Calculations on the reaction Mo(CH2CHCH2)Cp(CO)2(g) + 9 H2O2(g) → Mo(s) + 10 CO2(g) + 14 H2(g) with r2SCAN+rVV10//rev-vdW-DF2 (remark: this method missed its lab check, putting depositions too far uphill) yield an electronic reaction energy of -23.53 eV, a reaction free energy with each gas at 1 bar (200 °C) of -33.87 eV, a reaction free energy with each gas at 1 bar (300 °C) of -35.48 eV and a reaction free energy with each gas at 1 bar (400 °C) of -37.11 eV.

With optB88-vdW//rev-vdW-DF2, we obtain for Ru(PF3)5(g) + 15 HCHO(g) → Ru(s) + 15 CO(g) + 5 PH3(g) + 15 HF(g) (remark: this method missed its lab check, putting depositions too far uphill) an electronic reaction energy of 15.54 eV, a reaction free energy with each gas at 1 bar (200 °C) of 0.61 eV, a reaction free energy with each gas at 1 bar (300 °C) of -2.17 eV and a reaction free energy with each gas at 1 bar (400 °C) of -4.94 eV.

With optB88-vdW//rev-vdW-DF2, we obtain for the reaction Rh(MeCp)(chd)(g) + 9/4 (CH3)3CNH2(g) → Rh(s) + 75/8 C2H4(g) + 9/4 HCN(g) (chd: 1,3-cyclohexadiene) (remark: this method missed its lab check, putting depositions too far uphill) an electronic reaction energy of 9.73 eV, a reaction free energy with each gas at 1 bar (200 °C) of 2.15 eV, a reaction free energy with each gas at 1 bar (300 °C) of 0.75 eV and a reaction free energy with each gas at 1 bar (400 °C) of -0.63 eV.